- BaCaPb in P4/nmm, #129: OFR2 calculated minimum direct band gap 0.305 eV